Calculated properties

At the r²SCAN level, MgZnIn14 (space group No. 123) shows a Zn–In nearest-neighbor distance of 3.20 Å, a minimum In–In interatomic distance of 3.22 Å and a Mg–In nearest-neighbor distance of 3.24 Å.